{"compound": "non-crystalline InGaZnO4", "system": "Zn atom (bonded to 5 O; 3.97 Å from the defect) at interstitial H (charge -1; as H on metal; nearest metals Ga at 1.6 Å, Ga at 2.6 Å, In at 2.7 Å, Zn at 2.9 Å and Ga at 3.0 Å)", "method": "HSE06 on r²SCAN geometries", "remark": "such values missed their lab check; a learned potential made the glass; usually not the lowest form at this charge", "quadrupole coupling C_Q of ⁶⁷Zn [MHz]": -25.9}